First-principles data

vdW-DF2 gives SnPtPd2 (space group No. 123) (-4.5% biaxial strain in the (001) plane) a volume per atom of 18.0 Å³ per atom.

vdW-DF-C09 predicts that Cu3Pt2 (space group No. 166) has a volume per atom of 13.1 Å³ per atom.

r²SCAN predicts that Pd2MgCa2 (space group No. 71) (+2.4% biaxial strain in the (001) plane) has a volume per atom of 23.2 Å³ per atom.

r2SCAN+D4 gives AlInSi2O7 (space group C2) a volume per atom of 10.6 Å³ per atom.